First-principles data

Ca₂PdIn₆ [P3̄m1, No. 164] was studied in DFT (r2SCAN), where its heat of formation equals -0.47 eV atom⁻¹.

La₂In₈Sn [P4/mmm, No. 123] was studied in DFT (r2SCAN), where its heat of formation equals -0.36 eV atom⁻¹.

FrZn₂HP₂O₈ [Cmce, No. 64] was studied in DFT (r2SCAN), where its heat of formation equals -2.14 eV atom⁻¹.

Within DFT (r2SCAN), Ta3Rh4In [Pmma] is found to have a heat of formation of -0.47 eV atom⁻¹.